DFT results

With r2SCAN, we obtain for monoclinic Sr2CuReO6 [C2/m, no. 12] a hole effective mass mh* at 2° from the (100) normal of 0.64 m0, a hole effective mass at 2° from the c axis of 1.7 m0 and a hole eff. mass (b direction) of 1.8 m0.

Calculations on triclinic C12H12BrPS [P-1, no. 2] with r2SCAN+rVV10 yield a mh* (11° from a) of 5.1 m0, an effective hole mass 6° away from the [01−1] direction of 8.8 m0 and a hole effective mass at 27° from the normal to the ac plane of 17 m0.

With r2SCAN+rVV10, we obtain for tetragonal BaHfSe2S [P4/mmm, no. 123] a mh (∥ ab) of 0.78 m0 and a hole mass parallel to the c-axis of 0.95 m0.

With r2SCAN, we obtain for tetragonal Li2MoSiN4 [I-4, no. 82] a mh (∥ ab) of 3.0 m0 and a hole mass parallel to the c-axis of 1.3 m0.

With r2SCAN+rVV10, we obtain for RbSnPS4 [P21/m] a mh* (6° from a) of 0.55 m0, a hole eff. mass (b direction) of 1.4 m0 and a hole effective mass mh* at 6° from the (001) normal of 5.8 m0.

Calculations on monoclinic Cs2HfW3O12 [C2, no. 5] with r2SCAN yield a hole effective mass mh* at 6° from the (001) normal of 1.8 m0, a hole eff. mass (b direction) of 7.1 m0 and a mh* (6° from a) of 7.8 m0.

With r2SCAN+U, we obtain for hexagonal SrCoO3 a mh (∥ ab) of 2.8 m0 and a hole mass parallel to the c-axis of 4.0 m0.

Calculations on Ca6N3H2I [P-3m1] with r2SCAN yield a mh (∥ ab) of 0.94 m0.

Calculations on rhombohedral Rb3In(OH)6 [R-3c, no. 167] with r2SCAN yield a mh (∥ ab) of 11 m0 and a hole mass parallel to the c-axis of 4.0 m0.

Calculations on tetragonal Ba3U2P2O5 [I4/mmm, no. 139] with r2SCAN yield a mh (∥ ab) of 0.47 m0.

Calculations on CaGd2Te4 [P2/m] with r2SCAN+rVV10 yield a hole effective mass mh* at 7° from the (100) normal of 0.61 m0, a hole eff. mass (b direction) of 0.67 m0 and a hole effective mass at 7° from the c axis of 0.90 m0.

With r2SCAN, we obtain for hexagonal LiEu4(CN2)3I3 [P6_3/mmc, no. 194] a hole mass parallel to the c-axis of 25 m0.